Relaxed structures from a DFT study of the gas-phase protolysis WCl6 + CH3CH2OH → W(CH3CH2O)Cl5 + HCl

They can include metastable forms and fragments. Learned potentials proposed many of the starting structures.

A free molecule (2 C, 5 Cl, 5 H, 1 O and 1 W atoms, singlet), relaxed in ωB97X-D3(BJ):
14
pbc="F F F"
W -0.834 0.516 1.597
C 0.813 -0.165 -2.222
H 1.289 0.826 -2.238
H -0.174 -0.094 -2.703
H 1.436 -0.86 -2.806
C 0.687 -0.682 -0.805
H 0.195 -1.668 -0.751
H 1.658 -0.748 -0.285
O -0.114 0.197 -0.025
Cl -1.567 0.57 3.764
Cl -2.889 1.111 0.801
Cl -1.474 -1.709 1.577
Cl -0.277 2.729 1.642
Cl 1.249 -0.022 2.453
